DFT results

Formula  Symmetry  Functional  Result  experiment
tetragonal zirconium niobium oxide (Zr3NbO8)  I-42m  hybrid DFT (HSE06)  theoretical lowest direct bandgap 1.89 eV  -
TaS8  P1  hybrid DFT (HSE06)  theoretical lowest direct bandgap 1.34 eV  -
cubic IrAsTe  P213  DFT (r2SCAN)  theoretical lowest direct bandgap 1.63 eV  -
EuZrSiO5  C2/c  hybrid DFT (HSE06)  theoretical lowest direct bandgap 2.21 eV  -
tetragonal Th3ON2Te3  P-4m2  hybrid DFT (HSE06)  theoretical lowest direct bandgap 0.33 eV  -
half-Heusler ScPtSb  -  hybrid DFT (HSE06)  theoretical lowest direct bandgap 1.31 eV  -
Cs2BaSrI6  P21/c  hybrid DFT (HSE06)  theoretical lowest direct bandgap 4.85 eV  -
Fe3O2Br5  Cm  r²SCAN+U+rVV10  theoretical lowest direct bandgap 1.99 eV  -
tetragonal magnesium nickel oxide (MgNiO2)  P4/mmm  hybrid DFT (HSE06)  theoretical lowest direct bandgap 5.04 eV; D_calc 5.22 g/cm^3  -
antifluorite Rb2O  Fm-3m  hybrid DFT (HSE06)  theoretical lowest direct bandgap 3.29 eV; D_calc 3.99 g/cm^3; signed distance to the hull of all other phases (positive above) -78 meV atom⁻¹  density 4 g/cm³
monoclinic MnFeO3(OH)  P21  r²SCAN+U  theoretical lowest direct bandgap 1.59 eV  -
TlBS3  P21/c  hybrid DFT (HSE06)  theoretical lowest direct bandgap 2.80 eV  -
zinc-blende cadmium sulphide  -  hybrid DFT (HSE06)  theoretical lowest direct bandgap 2.11 eV  band gap 2.42 eV (sphalerite, 298 K)
tetragonal CsMn2AsPo  P4/mmm  r²SCAN+rVV10  theoretical lowest direct bandgap 0.97 eV  -
tetragonal K6Po2Te  I4/mmm  r²SCAN+rVV10  theoretical lowest direct bandgap 2.15 eV  -
trigonal sodium magnesium iron fluoride (NaMgFeF6)  P-31c  r²SCAN+U  theoretical lowest direct bandgap 4.25 eV  -